formula  space group  case  functional  remark  calculated E_gap [eV]
Li2TiF6 (lithium hexafluorotitanate)  P-31m  -  HSEsol  -  6.78
CsVS3  -  (100) film, about 10 Å thick (on the ordered crystal's own axes), with Se for the outermost S  HSE06  -  0.80
BiSb3Se4Te2  Cm  free-standing 2D crystal, 3-layer stack  HSE06+D3  doubtful: the cell may not be fully relaxed  1.06
TaRh2Al  P4/mmm  -  LDA  -  0.00
Zr2TiS6  C2/m  -  rVV10  -  0.41
AgAuAl  Fmm2  -  HSE12s  -  0.00
Ta5WAs6  Amm2  -  HSE06  -  0.00
Ga2GeBi  I-42d  (1 1 0)-oriented surface, 4.2 Å thick film  r²SCAN+SOC  -  0.00
RhAuCuZn  F-43m  (1 1 0)-oriented surface, 10.6 Å thick film  HSE06  -  0.00
PrCu2Ge2  I4/mmm  -  HSEsol  -  0.00
Au2Ag3Cu2  Cmmm  (1 1 0)-oriented surface, 12.0 Å thick film  HSE03  -  0.00
ScTeSe4  C2/m  free-standing 2D crystal, layer count 1  HSE12s+SOC  -  0.00